DFT results

Formula & Symmetry & Case & Functional & Remark & Result \\
\hline
hexagonal La$_2$O$_3$ & - & vanadium-for-La substitution, net spin 2 μB at charge 0 and 3 μB at charge -1 & r2SCAN & one vibration describes it poorly; the host also self-traps holes; from an extrapolated curve; such barriers missed their lab check, and real ones can be far lower & hole capture barrier from Marcus theory (initial charge state -1) 0.65 eV \\
quartz (SiO$_2$) & P3$_2$21 & Al–vacancy complex (Al$_{Si}$–Vac$_{O}$), net spin 0 μB at charge +1 and 1 μB at charge 0, in a metastable form at charge +1 & HISS & it has rearranged away from the named sites; one charge is never the lowest (negative U); the carrier changes its orbital on the way; one vibration describes it poorly; such barriers missed their lab check, and real ones can be far lower & electron capture barrier from Marcus theory (initial charge state +1) 0.14 eV; E$_b$,p (classical, CC diagram, q = 0 before capture) 0.26 eV; hole capture barrier from Marcus theory (initial charge state 0) 0.14 eV \\